Crystal, Space group, Case, Functional, Remark, Computed band gap [eV]
Li4Zn4AsP3, P-43m, -, HSE, -, 1.65
BiBr3, C2/m, "two-dimensional crystal, number of layers: 2", HSE06@PBE, -, 3.63
brannerite-type CdV2O6, C2/m, -, GGA-PBEsol, -, 2.12
Cr2NCl, P3m1, "(11-20) surface, thickness t = 6.3 Å", GGA-PBEsol, doubtful, 0.00